LDA run on a bilayer of SnSSe (Se-Sn-S from the bottom) on PtSe2 in AbC CbA stacking, sites lettered from the bottom, anions in capitals, strained to a common lattice (remark: not checked against measurements; rough, as the gap is nearly or fully closed) finished: stacking energy with respect to AbC AcB = 77.15 meV per unit cell, vertical distance between the nearest atomic planes of adjacent layers = 3.557 Å, ΔV (top vacuum − bottom vacuum) = -254.3 mV
r2SCAN+rVV10 run on bilayer of ZrSSe (S-Zr-Se from the bottom) with its upper layer shifted 1/6 of the cell's long diagonal from AbC CbA stacking, sites lettered from the bottom, anions in capitals, AbC AcB is at 1/3 (remark: not checked against measurements) finished: stacking energy with respect to AbC AcB = 38.00 meV per unit cell, vertical distance between the nearest atomic planes of adjacent layers = 3.409 Å, ΔV (top vacuum − bottom vacuum) = -138.2 mV